First-principles data

According to PBE, the (10-10) surface of AlCu [R-3m] (4.8 Å film) has a DOS within ~0.2 eV of EF of 0.474 states/eV per atom. According to PBEsol, the (010) GeNbScSi surface [Pmc2_1] (film thickness 15.5 Å) has a DOS within ~0.2 eV of EF of 0.578 states/eV per atom. At the LDA level, the (010) surface of lautite (CuAsS) [Pnma] (3.8 Å film) shows a DOS within ~0.2 eV of EF of 0.176 states/eV per atom. According to PBE, a (001)-oriented slab of manganese monoxide (MnO) (t ≈ 11 Å, outermost Mn atoms replaced with Co) has a DOS within ~0.2 eV of EF of 0.577 states/eV per atom, a spin polarization near EF of -13.47 % and a largest atomic spin magnetic moment of 4.113 μB.